First-principles data

TaAu [P4/nmm]
functional: BEEF-vdW
cell volume per atom: 18.2 Å³ per atom

Sc2PSe [C2/m]
functional: DFT-PBEsol
density of states within about 0.4 eV of the Fermi energy: 0.378 states/eV per atom
highest phonon frequency at q = 0 for the cell used in the calculation: 312.8 cm-1

MgZnSeS [P1], under biaxial strain of -1.2% in the (001) plane
functional: B3LYP
calculated band-gap energy: 3.27 eV

ZrCoGe2Si2 [R3m], lattice fixed to that of TiCoGe2Si2
functional: DFT (r2SCAN)
ρλ product along [001]: 16.16 10⁻¹⁶ Ω m²

Mg2Ge3S3Se2 [R-3m]
functional: DFT-PBEsol
E_f: -0.67 eV per atom

AuAlSeTe [I212121]
functional: hybrid DFT (HSE06)
calculated minimum direct band gap: 1.177 eV

Ag2HgSiS2Se2 [C2]
functional: B3LYP+SOC
cell volume per atom: 25.5 Å³ per atom

CdHgZn5Se7 [R3m]
functional: hybrid DFT (HSE06)
cell volume per atom: 24.8 Å³ per atom